Crystal & Space group & Case & Theory & Remark & Result \\
\hline
Si–Si bond of the Si cluster SiHF$_{2}$–SiH$_{3}$ oxidized by aqueous CH3C(O)OOH in the presence of HF & - & stepwise oxidation mechanism, with 3 additional explicit waters, etchant as a preformed complex at 1 M & ωB97M-V/C-PCM//B3LYP-D4 & this method missed its lab check & Gibbs energy barrier at 25 °C (largest rise from the reactants or any minimum reached first) 64.8 kJ/mol; log10 of the Eyring rate per bond in s⁻¹ (25 °C, 1 mol/L of preassociated etchant) 1.4 \\
α-quartz SiO$_{2}$ & P3$_{2}$21, No. 154 & S–Zr complex ($\mathrm{S_{O}}$–$\mathrm{Zr_{Si}}$), charge -1, spin 1/2, about C1 symmetry, nucleus: O with 2 Si at 1.60 to 1.63 Å, 3.64 Å from the atom with the most spin & r²SCAN on HSE06 geometries & - & quadrupole coupling eQVzz/h of ¹⁷O -4.95 MHz; net spin on the atom (in its Voronoi cell) 0.041 electrons \\
β-Si$_{3}$N$_{4}$ & P6$_{3}$/m, No. 176 & Al–H complex ($\mathrm{Al_{Si}}$–$\mathrm{H_{i}}$), M$_{tot}$ = 0 μ_B at q = 0, M$_{tot}$ = 1 μ_B at q = -1, metastable state at q = 0 & HISS & a lower electronic state was found; one charge is never the lowest (negative U); such values missed their lab check & relaxation energy (charge 0, from the geometry of charge -1) 5.14 eV \\
reaction Al(dmap)(CH3)2* → Al(CH3)2* + dmap* on Al/Cu-terminated η2-CuAl(001) (axes b < c < a) & - & dmap: 1-dimethylamino-2-propoxide & harmonic transition-state theory on rev-vdW-DF2 & this method missed its lab check on barriers; the barrier may be too low, as DFT didn't follow the whole path & log10 of the forward rate constant in s⁻¹ (200 °C) 2.4; log10 of the forward rate constant in s⁻¹ (300 °C) 4.3; log10 of the forward rate constant in s⁻¹ (400 °C) 5.6; log10 of the backward rate constant in s⁻¹ (300 °C, per site at unit coverages) 5.8; log10 of the reaction probability per collision from the gas (300 °C) 0.0 \\
interstitial Zn near the interface of amorphous SiO2 on amorphous InGaZnO4 (model 2) & - & 0.7 Å into the amorphous SiO2 from interface 1, bonded to 4 O at charge +2, bonded to 4 O at charge 0 & DFT-HSE06 & one site in one model; includes a wider rearrangement of the stack; this method missed its lab check & effective correlation energy U (charge +1) -1.26 eV \\
amorphous In-Ga-Zn oxide (In:Ga:Zn = 5:1:6) & - & In atom (bonded to 6 O; 3.96 Å from the defect) at interstitial H (charge +1; as a hydroxyl; nearest metals In at 2.6 Å, In at 2.7 Å, In at 2.7 Å, Zn at 2.9 Å and Ga at 2.9 Å) & HSE06 on r²SCAN geometries & such values missed their lab check, which had only other elements; a learned potential made the glass; includes a lasting rearrangement of the glass & quadrupole coupling C_Q of ¹¹⁵In -123 MHz \\
second transition state of In-N bond breaking during aqueous etching of InN with HCl (modeled by the InF$_{2}$(H$_{2}$O)-NHIn(OH)$_{2}$(H$_{2}$O) cluster) & - & 3 further explicit waters, etchant at 1 mol/L, its parts already together, a path on which the metal first binds the new group; at this point: In-N breaks and H transfer & B3LYP-D4/C-PCM & - & In-N distance (bond to the leaving group) 2.995 Å; magnitude of the imaginary frequency 158 cm-1 \\
monoclinic HfO$_{2}$ & P2$_{1}$/c, No. 14 & In–Li complex ($\mathrm{In_{Hf}}$–$\mathrm{Li_{i}}$), charge -1, spin 1/2, about C1 symmetry, nucleus: Hf with 7 O at 2.08 to 2.24 Å, 3.23 Å from the atom with the most spin & r²SCAN on HSE06 geometries & hardly checked against measurements for such a metal; this charge is never the stable one; the orbital term is left out, and may be large; the isotropic part lacks core polarization & isotropic ¹⁷⁷Hf hyperfine coupling a -25.2 MHz; axial ¹⁷⁷Hf hyperfine coupling b (A∥ = a + 2b) 4.56 MHz \\